When hexagonal FeAl5 (P-62m, hexagonal) (spin polarisation off) is calculated with GGA-PBEsol, the density of states within about 0.4 eV of the Fermi energy is 0.496 states/eV per atom and the energy relative to the ferromagnetically initialized state is 0.00 meV per Fe atom.
We ran PBEsol+DMFT on Ag2CoSnS4 (I-4) and found that its computed band gap Eg is 0.99 eV.
When Pd5Al (Cmmm) is calculated with GGA-PBEsol, the VRH shear modulus G is 59.15 GPa, the Young's modulus (Voigt–Reuss–Hill average) is 161.3 GPa, the ν_VRH is 0.363, the longitudinal wave velocity of the polycrystalline aggregate is 5.048 km s⁻¹, the isotropic aggregate VS is 2.340 km s⁻¹ and the Debye temperature derived from elastic moduli is 323.1 K.
We ran r²SCAN+D3(BJ) on hexagonal Ga4Se3S (P6_3mc, hexagonal) (under 6 GPa) and found that its conduction-band effective mass is 0.35 m_0.